DFT results

According to r²SCAN, vacancy-assisted Pt migration in intermetallic OsAl (space group Pm-3m) (Os-site substitutional–vacancy pair, vacancy also on the Os site) has a QTAIM (Bader) net atomic charge of Pt at the saddle point of -2.10 e, a μ(Pt) at the transition state of 0 Bohr magnetons, a transition-state relaxation volume of 2.9 Å³, a closest Pt-Al contact in the saddle-point configuration of 2.61 Å and a closest Pt-Os contact in the saddle-point configuration of 2.92 Å. According to r2SCAN on r2SCAN+rVV10 geometries, a surface Pt atom (bonded to 9 Pt, and to Mo of the adsorbate; 0.1 Å above the adsorbate-free surface's top heavy atom) beside intact adsorbed MoO2Cl2 on bare Pt(111) (coverage 0.94 per nm²) (remark: partly dissociated, with a bond stretched by over 18%) has a Bader atomic charge q(Pt) in the electronic ground state of -0.26 e and a Bader charge of Pt with the core hole (hole charge included) of -0.19 e. According to r²SCAN, Pt migration by the interstitial mechanism in WN (space group Pm-3m) has a Bader charge on Pt in the most stable configuration of 0.39 e, a m_Pt, lowest-energy state of 0 Bohr magnetons, a relaxation volume in the lowest-energy state of 8.6 Å³ and a shortest Pt-N distance in the lowest-energy state of 2.05 Å.